1. VTa2 (space group Cmcm): r2SCAN meta-GGA reflectance (450 nm) 61 %, reflectance (550 nm) 62 %, reflectance (633 nm) 60 %, reflectance (650 nm) 60 %